product complex of PtCl2(CO)2 + Al(N(CH3)2)3 = Pt(N(CH3)2)Cl(CO)2 + Al(N(CH3)2)2Cl (gas-phase ligand exchange), 2S+1 = 1 / ωB97X-D3(BJ) / Pt-Cl distance (bond that the reaction breaks): 3.98 Å / Pt-Cl Mayer bond order (bond that the reaction breaks): 0.00 / Al-N distance (bond that the reaction breaks): 4.14 Å / Al-N Mayer bond order (bond that the reaction breaks): 0.00 / Pt-N distance (bond that the reaction forms): 2.01 Å / Pt-N Mayer bond order (bond that the reaction forms): 0.70